Computed values

1. (201) Ca3MgTe4 surface (No. 65): r2SCAN+rVV10 (remark: about 0.4 eV more on a face of like energy) semilocal electron affinity 2.72 eV, semilocal ionisation energy 4.74 eV
2. (110) zincblende beryllium monosulfide surface: r²SCAN semilocal electron affinity 3.11 eV, semilocal ionisation energy 6.71 eV
3. (11-1) MgHgF4 surface (No. 14): r2SCAN+rVV10 semilocal electron affinity 5.63 eV, semilocal ionisation energy 8.52 eV
4. (01-11) FeGa2F9 surface (No. 164): r2SCAN+rVV10 semilocal electron affinity 7.20 eV, semilocal ionisation energy 10.13 eV
5. (0001) RaAl2O4 surface (No. 182): r2SCAN+rVV10 (remark: from the mean of two faces 1.3 eV apart) semilocal electron affinity 1.52 eV, semilocal ionisation energy 5.72 eV
6. (001) AcNbO4 surface (No. 88): r²SCAN semilocal electron affinity 2.16 eV, semilocal ionisation energy 7.12 eV
7. (001) lithium cadmium borate surface (No. 2): r2SCAN+rVV10 (remark: about 0.3 eV less on a face of like energy) semilocal electron affinity 3.11 eV, semilocal ionisation energy 6.26 eV
8. (21-34) Sc3GaO6 surface (No. 148): r2SCAN+rVV10 semilocal electron affinity 1.42 eV, semilocal ionisation energy 6.39 eV
9. Zn3PI2Br (Pm), (010) surface: r2SCAN+rVV10 semilocal electron affinity 3.61 eV, semilocal ionisation energy 5.79 eV
10. (10-1) lithium aluminum molybdate surface (No. 2): r2SCAN+rVV10 (remark: about 0.6 eV more on a face of like energy) semilocal electron affinity 4.45 eV, semilocal ionisation energy 8.39 eV
11. ZnSbO2Cl (P21/m), (100) surface: r2SCAN+rVV10 semilocal electron affinity 4.13 eV, semilocal ionisation energy 7.28 eV
12. (01-12) Ba3W2O9 surface (No. 167): r²SCAN semilocal electron affinity 2.30 eV, semilocal ionisation energy 6.33 eV